Simulation summary

[PBEsol (partly with r²SCAN force constants) + T-matrix and Boltzmann transport] indium gallium zinc oxide (ZnInGaO4) (R3m, No. 160), Sb-for-Zn substitution, ordered model, charge +3, no free-carrier scattering, averaged over directions (remark: the same calculation in r2SCAN missed its lab check on dopants that give free carriers; the defect's scattering is probably a little low; the real, disordered material conducts heat much less well): lattice heat conductivity for 1 × 10¹⁷ defects per cubic centimetre at room temperature = 23.2 W m-1 K-1, lattice component of the thermal conductivity at room temperature with 1 × 10¹⁸ defects per cm³ = 23.1 W m-1 K-1, κL at room temperature with 1 × 10¹⁹ defects/cm³ = 22.2 W m-1 K-1, κ_latt(300 K) at a defect concentration of 1×10²⁰ cm⁻³ = 17.4 W m-1 K-1, phononic thermal conductivity at room temperature with 1 × 10²¹ defects per cubic centimetre = 9.33 W m-1 K-1
[RPBE-D3//r²SCAN+rVV10] ZrCl4 on non-crystalline HfO2 with 6.7 F per nm², coverage 0.84 per nm², intact (remark: not checked against measurements; one small patch, and a learned potential made the glass; the surface is metastable, as it has a lower form; a bond of the surface opens): adsorbate binding energy Eb (more negative = stronger binding) = -1.34 eV
[PBEsol ΔSCF on r²SCAN+rVV10 geometries] α-cristobalite SiO2(101) with 4.9 single silanols per nm², surface O atom (bonded to Si, and to Sn of the adsorbate; 0.3 Å below the adsorbate-free surface's top heavy atom) beside the adsorbed product of the step Sn-O-H* + Hf(NMe2)4 → Sn-O-Hf(NMe2)3* + HNMe2 (earlier: SnCl4 binds at O-H and loses Cl as HCl, then H2O replaces the grafted group's Cl with OH, releasing HCl (three times)), coverage 0.61 per nm² (remark: its lab check passed, but had no case like this; the product may have lower forms): O 1s XPS binding energy referred to the vacuum level of the surface before adsorption and calibrated to a single measured peak = 536.79 eV, ΔEB(O 1s) relative to the substrate line = -1.15 eV
[PBEsol on rescaled r²SCAN geometries] ruthenium metal (Ru) (P6_3/mmc, No. 194), unsupported (10-10) film with a thickness of 0.94 nm, made, 8 atomic layers, both faces Ru-terminated and cut 0.78 Å above the next layer (remark: this method missed its lab check on elements' work functions): work function = 4.84 eV
[DFT (r2SCAN)] zinc blende cadmium sulphide (F-43m, No. 216), interstitial W atom (remark: the spin is unsure; a lower state may be missing): unpaired-spin count for q = +4 = 2, unpaired-spin count for q = +2 = 2, unpaired-spin count for q = +1 = 3, local magnetic moment on the W atom in charge state +4, within its PAW sphere = 1.53 μB, local magnetic moment on the W atom in charge state +2, within its PAW sphere = 1.59 μB, local magnetic moment on the W atom in charge state +1, within its PAW sphere = 2.21 μB
[optB88-vdW//rev-vdW-DF2] reaction MoHCp(CO)2* → MoH(CO)2* + (Cp)* on Mo(110) (remark: this method puts whole depositions too far uphill): energy change of the surface reaction, each species adsorbed on its own = 0.32 eV